First-principles data

With DFT-r2SCAN, we obtain for Pt5CuZn6 (P2/m) a DOS at EF with SOC of 0.21 per eV per atom and a cohesion energy calculated with SO coupling of 3.73 eV/atom.

With DFT-r2SCAN, we obtain for Al3IrCa3Si2 (P-62m) a DOS at EF with SOC of 0.65 per eV per atom and a cohesion energy calculated with SO coupling of 4.25 eV/atom.

Calculations on PtRhNi14 (Amm2) with DFT-r2SCAN yield a DOS at EF with SOC of 1.07 per eV per atom and a cohesion energy calculated with SO coupling of 4.63 eV/atom.

With DFT-r2SCAN, we obtain for Ta2IrPd (P4/mmm) a DOS at EF with SOC of 0.70 per eV per atom.

With DFT-r2SCAN, we obtain for NaLi2HfF8 (I-4) a DOS at EF with SOC of 0.64 per eV per atom and a cohesion energy calculated with SO coupling of 4.68 eV/atom.

Calculations on Sn2Nb3ScC2 (P3m1) with DFT-r2SCAN yield a DOS at EF with SOC of 0.40 per eV per atom.

Calculations on YScPdPt (F-43m) with DFT-r2SCAN yield a DOS at EF with SOC of 0.54 per eV per atom.

Calculations on Hg2NaBr (Cmcm) with r²SCAN+rVV10 yield a DOS at EF with SOC of 0.10 per eV per atom.

Calculations on ScMn2Pt9 (P4/mmm) with DFT-r2SCAN yield a DOS at EF with SOC of 0.75 per eV per atom and a cohesion energy calculated with SO coupling of 5.42 eV/atom.

Calculations on Al2Ir2Sc (P4/mbm) with DFT-r2SCAN yield a DOS at EF with SOC of 0.45 per eV per atom and a cohesion energy calculated with SO coupling of 5.71 eV/atom.

With DFT-r2SCAN, we obtain for TaHfMg2N4 (P2/m) a DOS at EF with SOC of 0.20 per eV per atom and a cohesion energy calculated with SO coupling of 5.97 eV/atom.

With DFT-r2SCAN, we obtain for Sn8MnY4 (Pmm2) a DOS at EF with SOC of 0.36 per eV per atom.

Calculations on Sn3Ni12Ti (P4/mmm) with DFT-r2SCAN yield a DOS at EF with SOC of 0.44 per eV per atom.

With DFT-r2SCAN, we obtain for PtZrP (P-6m2) a DOS at EF with SOC of 0.57 per eV per atom and a cohesion energy calculated with SO coupling of 5.92 eV/atom.

With DFT-r2SCAN, we obtain for GaNbHfC (P-3m1) a DOS at EF with SOC of 0.28 per eV per atom.

Calculations on IrRhVMg (P4mm) with DFT-r2SCAN yield a DOS at EF with SOC of 0.62 per eV per atom and a cohesion energy calculated with SO coupling of 5.02 eV/atom.

Calculations on Zn3AgPt2 (P4/mmm) with DFT-r2SCAN yield a DOS at EF with SOC of 0.23 per eV per atom.

With DFT-r2SCAN, we obtain for HfCr2S4 (C2/m) a DOS at EF with SOC of 0.41 per eV per atom and a cohesion energy calculated with SO coupling of 4.75 eV/atom.

Calculations on MgPdPtIn (F-43m) with DFT-r2SCAN yield a DOS at EF with SOC of 0.36 per eV per atom.

With DFT-r2SCAN, we obtain for Ta3Ge2 (P4/mbm) a DOS at EF with SOC of 0.54 per eV per atom.

With DFT-r2SCAN, we obtain for IrNiLaAs2 (P4/nmm) a DOS at EF with SOC of 0.50 per eV per atom.

Calculations on CuTl2CsCl5 (I4/mcm) with r²SCAN+rVV10 yield a DOS at EF with SOC of 0.33 per eV per atom.

With DFT-r2SCAN, we obtain for Ba2Ag3AlSn4 (P-4m2) a DOS at EF with SOC of 0.41 per eV per atom.

Calculations on TlMnHfS3 (Cmcm) with DFT-r2SCAN yield a DOS at EF with SOC of 0.26 per eV per atom.

Calculations on Zr2Pt3CuSi4 (P-4m2) with DFT-r2SCAN yield a DOS at EF with SOC of 0.29 per eV per atom and a cohesion energy calculated with SO coupling of 5.80 eV/atom.

Calculations on InAu8Ag4 (Pmm2) with DFT-r2SCAN yield a DOS at EF with SOC of 0.28 per eV per atom.

Calculations on Sn3MnV12 (Pmmm) with DFT-r2SCAN yield a DOS at EF with SOC of 0.84 per eV per atom.

Calculations on Al2Au3Sc (P63/mmc) with DFT-r2SCAN yield a DOS at EF with SOC of 0.27 per eV per atom.

Calculations on InPtGe (R-3m) with DFT-r2SCAN yield a DOS at EF with SOC of 0.32 per eV per atom.

With DFT-r2SCAN, we obtain for GaPt8Ba3 (R3m) a DOS at EF with SOC of 0.32 per eV per atom.

Calculations on Al2Au8Cu3 (Cmmm) with DFT-r2SCAN yield a DOS at EF with SOC of 0.32 per eV per atom.

Calculations on Sn2AlPd4Ca (R-3m) with DFT-r2SCAN yield a DOS at EF with SOC of 0.38 per eV per atom.